GaCsBr3 (space group R-3m) by rev-vdW-DF2 → ΔHf -1.3 eV atom⁻¹
MnNiF6 (space group P-31c) by r²SCAN+U → ΔHf -2.5 eV atom⁻¹
SnNiTh (space group Pnma), spin polarisation off by r2SCAN → ΔHf -0.6 eV atom⁻¹
sodium manganese(III) oxide (space group Cmc2_1) by r²SCAN+U+rVV10 → ΔHf -2.0 eV atom⁻¹
Os3Zr3SiB2 (space group P-62m) by r2SCAN → ΔHf -0.7 eV atom⁻¹
Eu4CaN3 (space group R-3m) by r2SCAN → ΔHf -1.0 eV atom⁻¹
InAuCs2Cl6 (space group Fm-3m) by r²SCAN+rVV10 → ΔHf -1.6 eV atom⁻¹
Mn5Li2F12 (space group C2/m) by PBE → ΔHf -2.4 eV atom⁻¹
calcium thioaluminate (space group I-4) by PBE → ΔHf -1.4 eV atom⁻¹
BiRbP2O7 (space group P1) by r2SCAN → ΔHf -2.2 eV atom⁻¹
zirconium diphosphide (space group Pnma) by PBE → ΔHf -1.0 eV atom⁻¹
CaI2O8 (space group P-1) by r2SCAN → ΔHf -0.7 eV atom⁻¹
Rb2SbF5 (space group I4mm) by r2SCAN → ΔHf -2.8 eV atom⁻¹
Fe3HfB2 (space group P6/mmm) by r2SCAN → ΔHf -0.3 eV atom⁻¹
caesium tetrachloropalladate(II) (space group P4/mmm) by PBE → ΔHf -1.5 eV atom⁻¹
LiKB2O4 (space group P2_1) by HSE06 → ΔHf -2.3 eV atom⁻¹
K2PoO3 (space group P31m) by HSE06 → ΔHf -1.3 eV atom⁻¹
KHBPO5 (space group Cc) by r2SCAN → ΔHf -2.3 eV atom⁻¹
Se3I2Br2 (space group P-1) by r²SCAN+rVV10 → ΔHf 0.0 eV atom⁻¹
ZnCa2Ge (space group Amm2) by r2SCAN → ΔHf -0.5 eV atom⁻¹
NaCsO (space group P4/nmm) by HSE06 → ΔHf -1.0 eV atom⁻¹
HgBaBr2 (space group Fm-3m) by r²SCAN+rVV10 → ΔHf -1.8 eV atom⁻¹
NaLuW (space group P2) by r2SCAN → ΔHf -2.7 eV atom⁻¹
Cu3BI6 (space group C2), spin polarisation off by HSE06+D3 → ΔHf -0.2 eV atom⁻¹